First-principles data

In3GaTe2SeS (Cm)
functional: PET-OMat-S+D3(BJ) (machine-learned potential)
shear modulus (Hill average): 11.99 GPa
Young's modulus (Hill average): 30.84 GPa
highest zone-centre vibration of the computed cell: 271.9 cm⁻¹
energy of mixing from In3GaTe2Se2 and In3GaTe2S2 in the Cm structure: -1.375 meV/atom
Poisson's ratio (Hill average): 0.286

MgPt3O8 (R-3m)
functional: BEEF-vdW
remark: without LO-TO splitting
highest zone-center phonon frequency: 577 cm-1

BaPdAs (P-6m2)
functional: HSE06 hybrid DFT
formation energy: -1.11 eV/atom

LiScAuGa (F-43m)
functional: DFT (PBEsol)
remark: without LO-TO splitting
highest zone-center phonon frequency: 364 cm-1